Calculated properties

Fe2TlP in Pnma by PBE => magnetic moment 1.0 μB per atom